cobalt gold nickel silicide (CoAuNi₂Si₄) in Pm, -3% isotropic strain within the (001) plane | PET-OMAD-S (machine-learned potential) | strain-induced change in total energy 19.83 meV atom⁻¹ | mean in-plane stress σ∥ (positive = tensile) -8.573 GPa
palladium nickel germanide (PdNi₃Ge₄) in Pm, uniaxial strain ε = +2% along [010] | SevenNet-0 (machine-learned potential) | strain-induced change in total energy 0.516 meV atom⁻¹ | applied uniaxial stress (σ > 0 for tension) 0.619 GPa